First-principles data

Bi2MgO6Zr (space group R3), absolute temperature 300 K
functional: r²SCAN
median mean free path of heat-carrying phonons: 35 nm
median vg of heat-carrying phonons: 2.5 km/s
median relaxation time τ of the heat carriers: 14 ps